Formula  Symmetry  System  Functional  Isotropic HFCC for ¹³C [MHz]  Axial component b of the carbon-13 hyperfine tensor (A∥ = a + 2b) [MHz]  net unpaired spin inside the atomic Voronoi polyhedron [electrons]
4H-SiC  P63mc  Si-site Ir, 4H polytype, charge 0, spin 1/2, on the hexagonal site of Si, about Cs symmetry, nucleus: C with 3 Si at 1.86 to 1.90 Å and 1 Ir at 1.99 Å, 1.99 Å from the atom with the most spin, mean of 2 alike  DD-PBE0 on HSE06 geometries  -2.62  5.16  0.057
C  Fd-3m  Ge-Mg pair (Ge(C)–Mg(C)), charge +1, spin 1/2, about Cs symmetry, nucleus: C with 3 C at 1.51 to 1.53 Å and 1 Ge at 1.85 Å, 4.26 Å from the atom with the most spin  PBEsol on HSE06 geometries  14.0  10.1  0.081